crystal  symmetry  functional  result  observed
CoNi3Pd2  C2/m  DFT (r2SCAN)  ρ_calc 10.10 g cm⁻³; E_hull (compound itself excluded from the hull) 81 meV atom⁻¹; cohesive energy 4.42 eV/atom; DOS at EF 0.84 per eV per atom  -
BaNiAs2  #63  DFT (r2SCAN)  net spin moment 0.00 μB per atom  -
Cu12Hg5BeSn6Se18S6  P1  HSEsol  calculated Eg 0.56 eV  -
K3Na3AlO4F  #186  DFT (r2SCAN)  ρ_calc 2.73 g cm⁻³; cohesive energy 3.82 eV/atom  -
SiS2  #14  r²SCAN+D4  formation energy -0.75 eV/atom  SiS2 (Ibam): formation enthalpy = -250.6 kJ/mol, or -0.8658 eV/atom (298 K)
Nb2O3(CO3)2  C2/m  the study of doping limits (r²SCAN, against HSE06's band edges)  n-type doping limit below the conduction band minimum -0.19 eV  -
Sc4Zr3WN8  #166  DFT (r2SCAN)  formation energy -1.86 eV/atom  -
BaMn6Fe2Ga2As2  #139  DFT (r2SCAN)  ρ_calc 6.57 g cm⁻³; E_hull (compound itself excluded from the hull) 75 meV atom⁻¹; cohesive energy 3.65 eV/atom; DOS at EF 0.42 per eV per atom  -
Na3CuNb2Sb2O12  #2  DFT (r2SCAN)  ρ_calc 4.72 g cm⁻³; E_hull (compound itself excluded from the hull) 30 meV atom⁻¹; cohesive energy 5.06 eV/atom  -
CsAg2I3  #63  r²SCAN+rVV10  ρ_calc 5.17 g cm⁻³; E_hull (compound itself excluded from the hull) -6 meV atom⁻¹; cohesive energy 2.70 eV/atom  -
NaYGaSbO6  #7  hybrid DFT (HSE06)  calculated lowest direct bandgap 4.42 eV; calculated energy gap including spin-orbit interaction 4.41 eV  -
La12BiNb3O28  #6  hybrid DFT (HSE06)  calculated Eg 3.78 eV  -